First-principles data

compound & symmetry & system & theory & remark & result \\
\hline
ZnPb$_2$S$_3$ & #12 & - & GGA-PBEsol & - & lowest optical phonon frequency at Γ (imaginary shown as negative) -130.0 1/cm \\
W$_2$ScB$_6$ & #191 & - & r2SCAN-L & doubtful & mean density of states in a window of roughly ±0.2 eV centred on E$_F$ 0.393 states/eV per atom \\
ordered Mg$_{0.2}$Hg$_{0.8}$S$_{0.8}$Se$_{0.2}$ & #160 & (0001) plane strained biaxially by +1.6%, remaining dimensions unchanged & GGA-PBEsol & - & elastic strain energy 5.222 meV per atom; mean in-plane stress σ$_∥$ (positive = tensile) 1.986 GPa \\
CdCaBaSe$_3$ & #63 & - & r²SCAN & - & hole effective mass (harmonic mean over directions) 0.550 mₑ \\
CuNi$_2$Ru & #187 & -0.75% axial strain in the [1-100] direction & MACE-MPA-0 (machine-learned potential) & - & average volume per atom 12.0 Å3/atom \\
ilmenite-type zinc metasilicate & #148 & - & HSE & - & calculated minimum direct band gap 6.134 eV \\
V$_2$ScYO$_8$ & #82 & -1.5% (001) biaxial strain & HSE & - & calculated band gap 4.09 eV \\
SnIn$_4$O$_8$ & #12 & - & r²SCAN & - & lowest optical phonon frequency at Γ (imaginary shown as negative) 63.98 1/cm; mean clamped-ion dielectric constant 4.044; directionally averaged long-wavelength refractive index 2.011 \\
Al$_2$GaP$_3$ & #44 & -1% axial strain in the [100] direction & r²SCAN & - & maximum distance from Al to its first-shell neighbors 2.367 angstrom; ⟨ε$_⊥$⟩ 0.236 % \\
Mo$_2$BaO$_4$ & #74 & - & r²SCAN & - & largest local magnetic moment (spin contribution) 1.809 Bohr magnetons \\
As$_2$Te$_2$Se & #11 & - & r²SCAN & - & formation energy from the elements 0.04 eV per atom \\
In$_5$Pd$_2$Sr & #71 & - & GGA-PBEsol & - & mean density of states in a window of roughly ±0.2 eV centred on E$_F$ 0.328 states/eV per atom; isotropic shear modulus μ (Hill approximation) 27.50 GPa; Hill-averaged Young's modulus 72.59 GPa; Poisson's ratio ν$_H$ in the Hill approximation 0.320; aggregate compressional wave velocity V$_P$ 3.628 km/s; polycrystalline shear wave velocity 1.868 km/s \\
Ru$_2$RhTa & #119 & - & GGA-PBEsol & - & bulk modulus 299 GPa \\
SnCuYSe$_2$S & #9 & - & SevenNet-l3i5 (machine-learned potential) & - & average volume per atom 24.0 Å3/atom \\
LaY3Pd4O10 & Pm & - & HSE & - & calculated band gap 2.93 eV \\
CoGaLa$_2$O$_6$ & #148 & in the La$_2$InGaO$_6$ lattice & PET-OMat-S (machine-learned potential) & - & lowest optical phonon frequency at Γ (imaginary shown as negative) -32.32 1/cm \\